## NaAlS2 [No. 15]
LDA results
remark: doubtful: it relaxed to a cell whose proportions differ from the given one's by over 8%
polycrystalline transverse sound velocity: 2.697 km/s
Debye temperature ΘD from the average sound velocity: 329.1 K

## ScAgSnS3 [No. 36]
PBEsol results
polycrystalline transverse sound velocity: 2.150 km/s
Debye temperature ΘD from the average sound velocity: 256.6 K

## CrW2Ni9 [No. 164]
MACE-MPA-0 (machine-learned potential) results
polycrystalline transverse sound velocity: 2.603 km/s
Debye temperature ΘD from the average sound velocity: 381.4 K

## SiCO4 [P1]
PBEsol results
polycrystalline transverse sound velocity: 3.995 km/s
Debye temperature ΘD from the average sound velocity: 579.5 K

## TbRu2B2 [I4/mmm]
r2SCAN results
polycrystalline transverse sound velocity: 2.472 km/s
Debye temperature ΘD from the average sound velocity: 335.9 K

## CaLaIrGa [No. 38]
HSE06 results
polycrystalline transverse sound velocity: 1.895 km/s
Debye temperature ΘD from the average sound velocity: 215.6 K

## CdHg3Zn2Se6 [No. 1]
MACE-MPA-0 (machine-learned potential) results
polycrystalline transverse sound velocity: 1.543 km/s
Debye temperature ΘD from the average sound velocity: 169.5 K

## Ca4MnFeN4 [No. 8]
r2SCAN results
remark: not the ground state; doubtful
polycrystalline transverse sound velocity: 3.676 km/s
Debye temperature ΘD from the average sound velocity: 488.2 K

## Ta4Nb4MnFe [Cmmm]
PET-OMat-S (machine-learned potential) results
polycrystalline transverse sound velocity: 1.924 km/s
Debye temperature ΘD from the average sound velocity: 253.5 K

## Be2Zn2STe3 [Pm]
PBEsol results
polycrystalline transverse sound velocity: 2.545 km/s
Debye temperature ΘD from the average sound velocity: 297.7 K

## Hf2Ta3VC4 [No. 5]
PET-MAD-S 1.6 (machine-learned potential) results
polycrystalline transverse sound velocity: 3.236 km/s
Debye temperature ΘD from the average sound velocity: 451.8 K

## CaMgPtGaO6 [No. 146]
HSE06 results
polycrystalline transverse sound velocity: 3.224 km/s
Debye temperature ΘD from the average sound velocity: 486.9 K

## VWN2 [No. 189]
r2SCAN results
polycrystalline transverse sound velocity: 4.632 km/s
Debye temperature ΘD from the average sound velocity: 723.5 K

## B2NP [No. 156]
HSEsol results
polycrystalline transverse sound velocity: 8.110 km/s
Debye temperature ΘD from the average sound velocity: 1297 K

## CuHg2GaTe2S2 [No. 5]
PBEsol results
polycrystalline transverse sound velocity: 1.709 km/s
Debye temperature ΘD from the average sound velocity: 193.6 K

## EuLaZn3In [No. 156]
PBEsol results
polycrystalline transverse sound velocity: 1.811 km/s
Debye temperature ΘD from the average sound velocity: 210.7 K

## Ca2Zn2SiGe [C2/m]
PET-OMat-S (machine-learned potential) results
polycrystalline transverse sound velocity: 2.937 km/s
Debye temperature ΘD from the average sound velocity: 347.2 K

## Cu3AuIn8 [No. 221]
PET-OMAD-S (machine-learned potential) results
polycrystalline transverse sound velocity: 1.668 km/s
Debye temperature ΘD from the average sound velocity: 201.7 K

## VMn3Ge2C2 [P3m1]
PBEsol results
polycrystalline transverse sound velocity: 3.668 km/s
Debye temperature ΘD from the average sound velocity: 548.8 K

## InGaAl2Sb4 [P-4m2]
r2SCAN results
polycrystalline transverse sound velocity: 2.463 km/s
Debye temperature ΘD from the average sound velocity: 260.1 K

## HfZr2Ir6Pt3 [C2/m]
SevenNet-0 (machine-learned potential) results
polycrystalline transverse sound velocity: 1.746 km/s
Debye temperature ΘD from the average sound velocity: 233.5 K

## Ti2NiPtGe2 [P-4m2]
PBEsol results
polycrystalline transverse sound velocity: 2.965 km/s
Debye temperature ΘD from the average sound velocity: 391.6 K

## NiWTe [No. 156]
rVV10 results
remark: doubtful
polycrystalline transverse sound velocity: 1.442 km/s
Debye temperature ΘD from the average sound velocity: 184.6 K

## Ga3Al2Bi2Sb3 [No. 5]
PET-OMat-S (machine-learned potential) results
polycrystalline transverse sound velocity: 2.161 km/s
Debye temperature ΘD from the average sound velocity: 225.9 K